Simulation summary

| Formula | Case | Method | Remark | Result |
|---|---|---|---|---|
| Be-substituted Zn0.67Mg0.33O in the zinc blende structure, with a Be cation site fraction of 4.17% | zero pressure, one Zn30Mg16Be2O48 SQS | r²SCAN+rVV10 | - | effective coordination number (ECN) of Zn 4.0; mean bond distance of Zn to its bonded neighbours 1.969 angstrom; effective coordination number (ECN) of Mg 4.0; mean bond distance of Mg to its bonded neighbours 1.958 angstrom; effective coordination number (ECN) of Be 4.0; mean bond distance of Be to its bonded neighbours 1.695 angstrom |
| ZB ZnO containing 4.17% sodium and 4.17% aluminum (cation basis) | zero pressure, one Zn44Na2Al2O48 SQS | r²SCAN+rVV10 | - | effective coordination number (ECN) of Zn 4.0; mean bond distance of Zn to its bonded neighbours 1.965 angstrom; effective coordination number (ECN) of Al 4.0; mean bond distance of Al to its bonded neighbours 1.784 angstrom; effective coordination number (ECN) of Na 4.0; mean bond distance of Na to its bonded neighbours 2.175 angstrom |
| magnesium-doped ZnS, hexagonal BN-like polymorph with planarity enforced, 16.7% cation-site doping | zero pressure, one Zn40Mg8S48 SQS | r²SCAN+rVV10 | - | effective coordination number (ECN) of Zn 3.4; mean bond distance of Zn to its bonded neighbours 2.317 angstrom; effective coordination number (ECN) of Mg 4.4; mean bond distance of Mg to its bonded neighbours 2.482 angstrom; effective coordination number (ECN) of S 3.5; mean bond distance of S to its bonded neighbours 2.341 angstrom |
| anatase TiO2 co-doped with 1 Zn and 2 Ta on Ti sites per 16 formula units | lowest-energy configuration found, relaxed to zero stress, space group P-4m2 | r²SCAN+rVV10 | not checked against measurements | ECN of Zn 5.4; greatest distance of any Zn atom from its ideal site 0.00 angstrom; average Ta–ligand bond length 1.971 angstrom; shortest Ta bond length 1.927 angstrom; ECN of Ta 5.9; greatest distance of any Ta atom from its ideal site 0.05 angstrom |